First-principles data

With BEEF-vdW, we obtain for RbNa2TaSe4 in I-42m (remark: doubtful: it includes the strain energy of another functional's geometry) a formation enthalpy of -1.07 eV/atom.
With DFT-LDA, we obtain for a 2D form of GaVCGe (remark: doubtful) an E<sub>vac</sub> − E<sub>F</sub> of 4.38 eV.
Calculations on P incorporated on the O sublattice (P<sub>O</sub>) (site 3 of 3) in Ag<sub>2</sub>SeO<sub>3</sub> (silver selenite) in P2<sub>1</sub>/c, monoclinic (4.17% P) with MGGAC yield a M<sub>tot</sub> per cell of 1.017 μB and a max. atomic spin moment m<sub>s</sub> of 0.133 μB.
Calculations on La<sub>2</sub>Ag<sub>3</sub>Zn<sub>4</sub>In in P-4m2, tetragonal with optPBE-vdW yield an electronic DOS in a window of about ±0.4 eV centered on the Fermi energy of 0.705 states/eV per atom.
With r2SCAN meta-GGA, we obtain for the (11-20) surface plane of CoRhF<sub>6</sub> in R-3, rhombohedral (9.9 Å film) a conduction band minimum below the vacuum level of 7.59 eV.
With DFT-LDA, we obtain for CaMg<sub>6</sub>In<sub>4</sub> in P-6m2, hexagonal an electronic DOS in a window of about ±0.4 eV centered on the Fermi energy of 0.366 states/eV per atom.
With SG4, we obtain for the (100) surface of CdHg2Zn2Se5 in Imm2 (6.2 Å film) an E<sub>vac</sub> − E<sub>VBM</sub> of 5.11 eV.
With PET-OMat-S (machine-learned potential), we obtain for the (110) surface of MnO2 in I4/m (20.6 Å film) (remark: not the ground state) a surface formation energy of 0.72 J/m^2.
Calculations on Fe<sub>7</sub>Co in P4/mmm, tetragonal with PBEsol+SOC yield a magnetization M of 2.23 Bohr magnetons per atom.
With r2SCAN meta-GGA, we obtain for N substituting for Se (site 2 of 2) in W3Se2Te4 in P3m1 (1 in 8) (remark: doubtful: the moment doesn't fit the electron count, so bands are partly filled on this k-mesh) a M<sub>tot</sub> per cell of 0.716 μB and a max. atomic spin moment m<sub>s</sub> of 0.101 μB.
With r2SCAN meta-GGA, we obtain for Sc<sub>3</sub>Pd<sub>2</sub>Ni in P-3m1, trigonal an electronic DOS in a window of about ±0.4 eV centered on the Fermi energy of 0.657 states/eV per atom.
With r2SCAN meta-GGA, we obtain for a neutral Al-site vacancy (V<sub>Al</sub>) in Ni<sub>3</sub>Cu<sub>2</sub>Al in P-3, trigonal (36-atom cell, from the pure elements) an energy of formation of 3.39 eV.
Calculations on Pt<sub>2</sub>NiPdAu<sub>2</sub>Ga<sub>2</sub> in P4mm, tetragonal with HSE12s yield an electronic DOS in a window of about ±0.4 eV centered on the Fermi energy of 0.226 states/eV per atom and a PtPdAuGa–PtNiAuGa mixing energy (P4mm endmembers as reference) of 16.34 meV/atom.
With HSE06 hybrid DFT, we obtain for Au incorporated on the Pd sublattice (Au<sub>Pd</sub>) (next to 8 Pd and 4 W) in WPd<sub>7</sub> in I4/mmm, tetragonal (1 in 28) an electronic DOS in a window of about ±0.4 eV centered on the Fermi energy of 0.571 states/eV per atom.
With DFT-LDA, we obtain for Al incorporated on the Ga sublattice (Al<sub>Ga</sub>) in Ti<sub>2</sub>GaN MAX phase (1 in 8) an electronic DOS in a window of about ±0.4 eV centered on the Fermi energy of 0.436 states/eV per atom.
Calculations on the (11-20) surface plane of Mg<sub>3</sub>Ga in P-6m2, hexagonal (6.4 Å film) with r2SCAN meta-GGA yield an electronic DOS in a window of about ±0.2 eV centered on the Fermi energy of 0.372 states/eV per atom.